Simulation summary

Calculations on a surface Ti atom (bonded to 5 N and H; 0.1 Å below the adsorbate-free surface's top heavy atom) beside the adsorbed product of the step Si2H6 → SiH3* + SiH3* on clean (100)-oriented TiN surface (coverage 0.86 per nm²) with r2SCAN+rVV10 (remark: the product may have lower forms) yield a shortest Ti–N bond length of 2.01 Å, a length of the longest titanium–nitrogen bond of 2.26 Å and a bond distance R(Ti–H) of 2.12 Å.
With PBEsol on r2SCAN geometries, we obtain for La on Si's site (2.8 Å into the amorphous SiO2 from the electrode's outer plane; nearest its centre are La at 0.0 Å, O at 2.2 Å and O at 2.3 Å) in a stack of Ru(0001)/a-SiO2/Ru(0001) stack with 1.1 extra O atoms per nm² (remark: atoms' shifts narrowly missed their lab check; one small model of the interface) an initial-state shift in the 1s binding energy of one oxygen atom caused by the defect centered 4.1 Å away of 0.03 eV, an initial-state shift in the 2p binding energy of one silicon atom caused by the defect centered 4.1 Å away of 0.03 eV, a defect-induced ΔEB(O 1s) (initial state, one atom 4.3 Å from the defect center, lower of 2 distinct values there) of -0.35 eV and a defect-induced ΔEB(O 1s) (initial state, one atom 4.3 Å from the defect center, higher of 2 distinct values there) of -0.26 eV.
With rev-vdW-DF2, we obtain for Cl transfer to the surface (MoOCl4* → MoOCl3* + Cl*) on the Si-terminated Mo3Si(110) slab with a preadsorbed O layer of 14.8 atoms nm⁻² (1.35 nm² cell) (remark: this method missed its lab check on clean surfaces' barriers; the layer has a lower arrangement that the search missed; the surface itself rearranges; the layer rearranges into a higher form than its reference, and a lower one may exist; any barrier to entering the layer is left out) an apparent activation energy relative to the gas-phase reactant of 0.17 eV.
With RPBE on r2SCAN geometries, we obtain for the recoil ejection of I from the surface of slab of Si(100)-(2×1) with each dimer atom capped by one H and 0.8 caps per nm² subsequently exchanged for I (kick along the outward normal to the I atom, which has 1 I-Si bond to the surface and is outermost, 1.18 nm² cell at 0 K) (remark: the same calculation in r2SCAN missed its lab check on differences between elements' cohesive energies) a ΔE for removal of neutral I to infinity (all atoms frozen) of 2.79 eV.